| compound | symmetry | case | method | result |
|---|---|---|---|---|
| K2TiBr4I2 | C2/m | (001) surface, 6.2 Å film | DFT-HSE06 | surface energy 0.04 J/m2 |
| C54 TiSi2 | Fddd | - | AM05 | density of states within about 0.4 eV of the Fermi level 0.367 states/eV per atom |